Calculated properties

Calculations on substitutional gold (Au_Si) in silicon (Si) (charge +1, spin 1, about Cs symmetry, nucleus: Si with 4 Si at 2.34 to 2.37 Å, 3.92 Å from the atom with the most spin) with r2SCAN on HSE06 geometries (remark: the ground state is unsure) yield a net spin on the atom (in its Voronoi cell) of 0.028 electrons.